DFT results

hydroxylated α-Al₂O₃(0001) surface with 15.3 nm⁻² of bridging OH, reaction O-H* + ZrI4 → O-ZrI3* + HI (first ligand exchange), 1.37 nm² surface cell; r2SCAN+rVV10 (remark: charges from the smooth valence density); AIM charge of the reacting O atom in the transition structure -1.39 e; AIM charge of the reacting H atom in the transition structure 0.22 e; AIM charge of the reacting Zr atom in the transition structure 2.33 e; AIM charge of the reacting I atom in the transition structure -0.27 e
hydroxylated α-cristobalite SiO₂(101) (single silanols, 4.9 OH/nm²), reaction O-H* + AsCl3 → O-AsCl2* + HCl (first ligand exchange), 1.63 nm² surface cell; r2SCAN+rVV10 (remark: charges from the smooth valence density); AIM charge of the reacting O atom in the transition structure -1.43 e; AIM charge of the reacting H atom in the transition structure 0.71 e; AIM charge of the reacting As atom in the transition structure 1.42 e; AIM charge of the reacting Cl atom in the transition structure -0.57 e